Simulation summary

| formula | case | theory | remark | C 1s binding energy shift with respect to C bound to 3 H and one N in gas-phase CpZr(NMe2)3 [eV] | initial-state part of the C 1s shift (relative to C bonded to 3 H and N in gaseous ZrCp(NMe2)3) [eV] | final-state effect on the C 1s BE shift relative to C bonded to 3 H and N in gaseous ZrCp(NMe2)3 [eV] |
|---|---|---|---|---|---|---|
| (101) surface of α-cristobalite SiO2 with a single-silanol density of 4.9 nm⁻² | C atom (in a molecule with no bond to the surface; bonded to 3 H and N; one of 6 alike) of intact adsorbed ZrCp(NMe2)3, 0.61 nm⁻² coverage | r2SCAN ΔSCF on r2SCAN+rVV10 geometries | not checked against measurements; at best metastable, as a reacted form is lower | 0.08 | 0.93 | -0.85 |